Calculated properties

GAM predicts that C substituting for N (next to 2 Nb and 4 Zr) in Zr2TiNb2N5 (I4mm) (1 in 25) has a DOS within ~0.4 eV of EF of 0.423 states/eV per atom. DFT (r2SCAN) predicts that Mg2AgInS4 (Cm) has a mean bond length at the Mg site for 4-fold coordination of 2.457 Å. MS1 predicts that SnCu2S3(100) (Cmc21) (11.4 Å thick film) (remark: doubtful: it includes the strain energy of another functional's geometry) has a surface energy γ of 0.2 J m⁻². DFT-PBEsol predicts that oxygen substituting for nitrogen (site 1 of 5) in V2TiHf2N5 (R3m) (1 in every 20 substituted) (remark: doubtful: the cells may be in different spin or electronic states, so their differences needn't come from the stated change) has a total magnetic moment per cell of 0.204 μB. hybrid DFT (HSE06) gives N substituting for O in Ag2NiO2 (R-3m) (7.14% N) (remark: doubtful) a total magnetic moment per cell of 4.814 μB. DFT-PBEsol predicts that the neutral silicon vacancy in Cd2SiO4 (Fddd) (28-atom host supercell) has a total magnetic moment per cell of 4 μB and a highest spin moment of any atom of 0.826 μB. r²SCAN+SOC predicts that a neutral tellurium antisite on the selenium site in ordered YTe0.5Se0.5 (R3m) (28-atom host supercell) (remark: doubtful: the average over energy may be far from the value at the Fermi level itself, and can even change the other way) has a DOS within ~0.4 eV of EF of 0.341 states/eV per atom. DD-r²SCANH predicts that the neutral yttrium vacancy in RuYKH6 (F-43m) (72-atom host supercell) (remark: doubtful) has a theoretical largest energy gap near the Fermi level of 1.505 eV. DFT (r2SCAN) gives the (100) surface of RhAgTe4 (P2/m) (15.4 Å film) (remark: doubtful) a work function of 5.2 eV. v2-sregTM predicts that SnGaPt2Ca(101) (P4/nmm) (7.9 Å thick film) has a DOS within ~0.2 eV of EF of 0.505 states/eV per atom. SCAN+rVV10 gives tetragonal NbYO4(001) (I41/a) (8.2 Å thick film) an electron affinity (EA) of 3.4 eV. TM predicts that Y4CN(110) (Imma) (10.0 Å thick film) (remark: doubtful: it includes the strain energy of another functional's geometry) has a surface energy γ of 1.1 J m⁻². WC gives a neutral zinc antisite on the cadmium site in Zn2CdSeTe2 (I-4m2) (30-atom cell, chemical potentials of the pure elements) (remark: doubtful: it includes the strain energy of another functional's geometry) a formation enthalpy of 0.0 eV. DD-RSH-CAM predicts that bismuth substituting for zirconium in TiZr2Pb3O9 (Cm) (1 in every 6 substituted) has a theoretical HOMO-LUMO energy gap ΔEHL of 2.042 eV, a total magnetic moment per cell of 1 μB and a highest spin moment of any atom of 0.213 μB. DFT (r2SCAN) predicts that In5AgMg4(110) (P4/mmm) (6.8 Å thick film) has a work function of 4.0 eV. DFT-PBEsol predicts that Ag2Pt5Mg (I4/mmm) has a mean atomic volume of 15 Å^3/atom.